Me3In adsorbed on clean Rh(111), coverage 1.01 per nm², reacted: split into InCH3 (on Rh) and 2 × CH3 (on Rh), 2 In-C bonds opened
functional: r²SCAN+rVV10
shortest bond from adsorbate In to surface Rh: 2.64 Å
shortest bond from adsorbate C to surface Rh: 2.23 Å